1. LiNbO3-type MgTiO₃ (space group R3c): DFT-r2SCAN second-order elastic constant C13 101.4 GPa, second-order elastic constant C33 286.6 GPa, second-order elastic constant C44 82.74 GPa, ν_VRH 0.280, polycrystalline longitudinal sound velocity 8.814 km s⁻¹, shear sound speed (polycrystalline) 4.876 km s⁻¹; vs observed: MgTiO3 (ilmenite structure, R-3): longitudinal speed of sound 8.38 km/s (polycrystal), transverse speed of sound 4.49 km/s (polycrystal)
2. La₂ScAg (space group P4mm): DFT-PBEsol second-order elastic constant C13 29.21 GPa, second-order elastic constant C33 42.00 GPa, second-order elastic constant C44 31.50 GPa, unscreened plasma energy averaged over polarisation directions 3.814 eV, in-plane Drude plasma frequency 3.985 eV, c-axis unscreened plasma energy 3.449 eV